DFT results

When the band of the Si-H stretch of SiH2 bonded to two O (2 modes per cell) at the reacting site after the step O-SiH2(NHtBu)* + H2O → O-SiH2(OH)* + tBuNH2 (earlier: SiH2(NHtBu)2 binds at O-H and loses NHtBu as tBuNH2) on amorphous InGaZnO4 with 6.9 OH per nm² (1.2 nm² cell) is calculated with PBEsol (remark: not checked against measurements; one small patch, and a learned potential made the glass; the product may have lower forms), the IR intensity per cell with the field normal to the surface is 23 km/mol.

We ran PBEsol on the band of the symmetric N-H stretch of NH2 bonded to Hf (3 modes per cell) at the reacting site before the step N-H* + N-Hf(NH2)3* → (N)2Hf(NH2)2* + NH3 (earlier: HfCl4 binds at N-H and loses Cl as HCl, then NH3 replaces the grafted group's Cl with NH2, releasing HCl (three times)) on β-Si3N4(0001) with 6.0 NH2 and 6.0 NH per nm² (1.5 nm² cell) (remark: not checked against measurements; rough, from few k-points) and found that its in-plane IR intensity per cell (x + y) is 3.9 km/mol.

We ran r2SCAN+rVV10 on the band of the Hf-O stretch of OH bonded to Hf and In (mixed with the symmetric In-C stretch of CH3 bonded to In; In-O stretch of OH bonded to Hf and In; one mode per cell) at the reacting site after the step O-H* + InMe3 → O-InMe2* + CH4 on hydroxylated m-HfO₂(1̄11) (2.3 terminal OH and 2.3 μ-OH per nm²) (1.3 nm² cell) (remark: not checked against measurements; noisy force constants; the product may have lower forms; less sure, as it couples to atoms that were held) and found that its IR intensity per cell with the field normal to the surface is 7.0 km/mol.

When the band of the rock of CH2 bonded to two Mo and N (mixed with the twist of CH2 bonded to two Mo and N; one mode per cell) at the reacting site after the step NMe2* → MeN=CH2* + H* (earlier: NMe2 is adsorbed alone) on clean (110) surface of molybdenum (1.1 nm² cell) is calculated with rev-vdW-DF2 (remark: not checked against measurements; the product may have lower forms), the IR intensity per cell with the field normal to the surface is 1.1 km/mol.

When the band of the C-C stretch of CH bonded to two C and Co (mixed with the bend of CH bonded to two C and Co; the higher in wavenumber of 2 such; 2 modes per cell) at the reacting site after the step CoCp(CO)2 → Co(C5H5)(CO)* + CO* on clean (0001) surface of ruthenium (1.0 nm² cell) is calculated with r2SCAN+rVV10 (remark: not checked against measurements; the product may have lower forms), the IR intensity per cell with the field normal to the surface is 0.1 km/mol.

When the band of the Si-Cl stretch of Cl bonded to Si (one mode per cell) at the reacting site before the step Cl* + H* → HCl(g) (at neighbouring atoms of two dimers in one row (Si-Cl and C-H)) on otherwise adsorbate-free Si(001)(2×1) (2.4 nm² cell) is calculated with rev-vdW-DF2 (remark: not checked against measurements), the IR intensity per cell with the field normal to the surface is 27 km/mol.

We ran r2SCAN+rVV10 on the band of the Al-O stretch of OH bonded to two Al and Ru (2 modes per cell) at the reacting site after the step Ru(dmbd)(CO)3 → Ru(dmbd)(CO)2* + CO (dmbd = 2,3-dimethylbutadiene) on hydroxylated α-Al₂O₃(0001) surface with 15.3 bridging OH groups per nm² (1.4 nm² cell) (remark: not checked against measurements; the product may have lower forms) and found that its IR intensity per cell with the field normal to the surface is 85 km/mol.

We ran rev-vdW-DF2 on the band of the Si-C stretch of CH2 bonded to C and Si (mixed with the skeletal bend at Si bonded to C, two Cl and O; one mode per cell) at the reacting site before the step O-H* + O-Si(nPr)Cl2* → (O)2Si(nPr)Cl* + HCl (earlier: Si(nPr)Cl3 binds at O-H and loses Cl as HCl) on amorphous SiO2 with 4.1 OH per nm² (1.5 nm² cell) (remark: not checked against measurements; one small patch, and a learned potential made the glass) and found that its IR intensity per cell with the field normal to the surface is 7.5 km/mol.

We ran rev-vdW-DF2 on the band of the wag of BH2 bonded to Ge (one mode per cell) at the reacting site after the step BH3(g) → BH2* + H* (at two bonded surface atoms (bare Ge and bare Ge)) on otherwise H-passivated (110) surface of Ge (1.4 nm² cell) (remark: not checked against measurements; the product may have lower forms) and found that its IR intensity per cell with the field normal to the surface is 2.5 km/mol.

We ran r2SCAN+rVV10 on the band of the twist of NH2 bonded to two Rh (2 modes per cell) at the reacting site after the step N2H4 → NH2* + NH2* (N2H4 dissociates at its N-N bond) on bare Rh(111) (1.0 nm² cell) (remark: not checked against measurements; the product may have lower forms) and found that its IR intensity per cell with the field normal to the surface is 0.0 km/mol.